crystal	case	functional	remark	short lattice constant of the pseudocubic cell [Å]	intermediate pseudocubic lattice constant [Å]	pseudocubic long-axis length [Å]
charge-compensated Sc-doped tetragonal ZrO$_{2}$ (P42/nmc) with Sc on 12.5% of cation sites and vacancies on 3.12% of O sites	fully relaxed, single Zr$_{28}$Sc$_{4}$O$_{62}$ SQS	hybrid DFT (HSE06)	not checked against measurements	5.077	5.079	5.154
antipolar Pbca phase of HfO$_{2}$ with Ga and Ta substituted on 12.5% and 12.5% of the cation sites, respectively	fully relaxed, single Hf$_{24}$Ga$_{4}$Ta$_{4}$O$_{64}$ SQS	DFT (PBEsol)	not checked against measurements	4.946	5.010	5.171
La-doped monoclinic ZrO$_{2}$ (P21/c) with La on 6.25% of cation sites and charge-compensating vacancies on 1.56% of O sites	epitaxially strained to the (111) plane of the polar phase at +3% biaxial strain, in its own lowest-energy orientation, single Zr$_{30}$La$_{2}$O$_{63}$ SQS	DFT (PBEsol)	not checked against measurements	5.024	5.184	5.374
Ba-doped monoclinic Hf$_{0.5}$Zr$_{0.5}$O$_{2}$ (P21/c) with Ba on 3.12% of cation sites and charge-compensating vacancies on 1.56% of O sites	epitaxially strained to the (111) plane of the polar phase at -1% biaxial strain, in its own lowest-energy orientation, single Zr$_{16}$Hf$_{15}$BaO$_{63}$ SQS	DFT (PBEsol)	not checked against measurements; the monoclinic phase is strongly distorted	5.080	5.161	5.379